First-principles data

the SrAu2P4(013) surface in Fddd (half a layer of SrAu2 termination above P) was studied in r²SCAN, where its vertical relaxation of surface strontium (negative towards the centre of the slab) equals -0.51 Å and its vertical relaxation of surface gold (negative towards the centre of the slab) equals -0.48 Å. Within r²SCAN, the SrAg2S2(10-12) surface in P-3m1 (S termination above Ag) is found to have a vertical relaxation of surface sulfur (negative towards the centre of the slab) of 0.02 Å. the CaHf2Rh3(101) surface in P4/mmm (half a layer of CaRh termination above Rh) was studied in r²SCAN, where its vertical relaxation of surface calcium (negative towards the centre of the slab) equals -0.07 Å and its vertical relaxation of surface rhodium (negative towards the centre of the slab) equals -0.39 Å. the PrRh2P2(100) surface in P4/nmm (PrRh2P2 termination above PrRh2P2) was studied in r²SCAN, where its vertical relaxation of surface praseodymium (negative towards the centre of the slab) equals -0.02 Å. The (201) surface of Zr4C3O in Cmmm (ending in Zr4C3O over Zr4C3O) was studied in r²SCAN, where its vertical relaxation of surface zirconium (negative towards the centre of the slab) equals -0.11 Å, its vertical relaxation of surface oxygen (negative towards the centre of the slab) equals -0.08 Å and its vertical relaxation of surface carbon (negative towards the centre of the slab) equals 0.00 Å. Within r²SCAN, the RhSi3P3(101) surface in P2_1 (Si termination above 2 P) is found to have a vertical relaxation of surface silicon (negative towards the centre of the slab) of -1.00 Å. Within r²SCAN, the (01-1) surface of Mg2B2O5 in P-1 (ending in O over Mg) is found to have a vertical relaxation of surface oxygen (negative towards the centre of the slab) of -0.06 Å. Within r²SCAN, the (130) surface of Mg3V2O8 in Cmce (ending in O (out of MgO2) over MgO (out of MgVO), half a plane of O, V (out of MgVO), O, MgO (out of MgO2) and O) is found to have a vertical relaxation of surface oxygen (negative towards the centre of the slab) of -0.14 Å. Within r²SCAN, the La4N2S3(101) surface in Pnnm (S (out of LaS) termination above La (out of LaS) and La) is found to have a vertical relaxation of surface sulfur (negative towards the centre of the slab) of -0.25 Å. Within r2SCAN+rVV10, the Ba2ZnAsN(10-1) surface in P2_1/m (As termination above Ba) is found to have a vertical relaxation of surface arsenic (negative towards the centre of the slab) of -0.38 Å. the antifluorite Rb2O(331) surface in Fm-3m (Rb termination above O) was studied in r2SCAN+rVV10, where its vertical relaxation of surface rubidium (negative towards the centre of the slab) equals 0.04 Å. The (010) surface of alpha-Cu3V2O8 in P-1 (ending in O (out of VO2) over VO (out of VO2) and CuO) was studied in r²SCAN, where its vertical relaxation of surface oxygen (negative towards the centre of the slab) equals 0.06 Å. the WC-type ZrTe(11-20) surface (half a layer of ZrTe termination above ZrTe) was studied in r²SCAN, where its vertical relaxation of surface zirconium (negative towards the centre of the slab) equals -0.72 Å and its vertical relaxation of surface tellurium (negative towards the centre of the slab) equals 0.38 Å. the SrGa2(10-10) surface in P6/mmm (half a layer of Sr termination above Ga) was studied in r²SCAN, where its vertical relaxation of surface strontium (negative towards the centre of the slab) equals -0.09 Å. The (010) surface of CaCoN3 in C2/m (ending in CaCoN3 over CaCoN3) was studied in r²SCAN, where its vertical relaxation of surface cobalt (negative towards the centre of the slab) equals 0.02 Å and its vertical relaxation of surface calcium (negative towards the centre of the slab) equals -0.24 Å. Within r²SCAN, the Ba6Bi2Te3O18(011) surface in Immm (Ba termination above O and 2 O) is found to have a vertical relaxation of surface barium (negative towards the centre of the slab) of -0.30 Å. the NiMn2O6(0001) surface in P-31m (half a layer of Ni termination above 3 O) was studied in r²SCAN, where its vertical relaxation of surface nickel (negative towards the centre of the slab) equals -0.51 Å. Within r²SCAN, the Mg3PdO2(BO3)2(11-1) surface in C2/m (O termination above 2 O) is found to have a vertical relaxation of surface oxygen (negative towards the centre of the slab) of -0.11 Å. Within r²SCAN, the Ta2S3(10-1) surface in P2_1/m (S termination above S and S) is found to have a vertical relaxation of surface sulfur (negative towards the centre of the slab) of -0.07 Å. Within r²SCAN, the ScNiSi3(010) surface in Cmmm (2 Si termination above Ni) is found to have a vertical relaxation of surface silicon (negative towards the centre of the slab) of 0.18 Å. The (130) surface of Zr3GeN in Cmcm (ending in Ge over Zr) was studied in r²SCAN, where its vertical relaxation of surface germanium (negative towards the centre of the slab) equals 0.12 Å. The (0001) surface of corundum-type Mg4Ta2O9 in P-3c1 (ending in Mg over 3 O) was studied in r²SCAN, where its vertical relaxation of surface magnesium (negative towards the centre of the slab) equals -0.63 Å. Within r²SCAN, the CeRuB2(101) surface in Pnma (Ru termination above 2 Ce) is found to have a vertical relaxation of surface ruthenium (negative towards the centre of the slab) of -0.26 Å. the Ni3Ge(101) surface in I4/mmm (half a layer of Ge termination above Ni) was studied in r²SCAN, where its vertical relaxation of surface germanium (negative towards the centre of the slab) equals -0.22 Å. the MoRu3(0001) surface in P6_3/mmc (MoRu3 termination above MoRu3) was studied in r²SCAN, where its vertical relaxation of surface molybdenum (negative towards the centre of the slab) equals -0.14 Å and its vertical relaxation of surface ruthenium (negative towards the centre of the slab) equals -0.06 Å. Within r²SCAN, the BaZn2F6(10-10) surface in P-31m (2 F termination above Zn) is found to have a vertical relaxation of surface fluorine (negative towards the centre of the slab) of 0.03 Å. Within r²SCAN, the Mn3Co4Ge(101) surface in I4/mmm (half a layer of Ge termination above Co) is found to have a vertical relaxation of surface germanium (negative towards the centre of the slab) of -0.10 Å. Within r2SCAN+rVV10, the YZrSb(101) surface in I4/mmm (half a layer of Zr termination above Y) is found to have a vertical relaxation of surface zirconium (negative towards the centre of the slab) of -0.21 Å. the SrMg2As2(10-11) surface in P-3m1 (Mg termination above As) was studied in r2SCAN+rVV10, where its vertical relaxation of surface magnesium (negative towards the centre of the slab) equals -0.32 Å. the ThNi2B2C(101) surface in I4/mmm (half a layer of Th termination above Ni) was studied in r²SCAN, where its vertical relaxation of surface thorium (negative towards the centre of the slab) equals -0.26 Å. the Y4As2TeSe(001) surface in P2/m (half a layer of TeSe termination above 2 Y) was studied in r2SCAN+rVV10, where its vertical relaxation of surface selenium (negative towards the centre of the slab) equals -0.23 Å and its vertical relaxation of surface tellurium (negative towards the centre of the slab) equals 0.11 Å. The (10-1) surface of SrMg3Ga in P21/m (ending in Sr over Mg) was studied in r²SCAN, where its vertical relaxation of surface strontium (negative towards the centre of the slab) equals -0.26 Å.